First-principles data

BaAgAsTe₃ (1 1 0) (P2₁/m), 3.9 Å film | rev-vdW-DF2 | calculated lowest direct bandgap: 1.153 eV
Ga₂S₂Te (Cc) | DFT-LDA | calculated lowest direct bandgap: 1.484 eV
Tl₃In₂I₅ (1 0 0) (C2/m), 14.0 Å film | HSE06 hybrid DFT (remark: doubtful: the cells may differ in a second way, such as a distortion that only some of them made, so their differences needn't come from the stated change) | calculated lowest direct bandgap: 2.794 eV
SrGeF (R-3m) | r2SCAN meta-GGA | calculated lowest direct bandgap: 0.700 eV
Ag₂SnSe₃ (0 1 0) (Imm2), 12.6 Å film | HSE06 hybrid DFT (remark: doubtful) | calculated lowest direct bandgap: 0.406 eV
HfNiGe (1 1 0) (F4̄3m), 12.3 Å film | DFT-LDA (remark: doubtful: the gap is so narrow that the bands may be crossed or inverted) | calculated lowest direct bandgap: 0.294 eV
InSbTe₂ (101̄0) (R3̄m), 6.4 Å film | HISS | calculated lowest direct bandgap: 0.509 eV
KCN (Pmmn), (001) surface, 5.3 Å film | r2SCAN meta-GGA | calculated lowest direct bandgap: 6.144 eV
CdZn₂S₃ (1 0 0) (Imm2), 9.7 Å film | HISS | calculated lowest direct bandgap: 3.610 eV
ordered Mg₀.₄Zn₀.₆S (1 0 0) (I4̄m2), 7.7 Å film | r2SCAN+D3(BJ) | calculated lowest direct bandgap: 3.295 eV
InGa5N6 (C2), (100) surface, 14.6 Å film | PBEsol+D3(BJ) | calculated lowest direct bandgap: 1.214 eV
AsSeCl (C2/m), two-dimensional structure, 1 layer | rVV10 | calculated lowest direct bandgap: 1.508 eV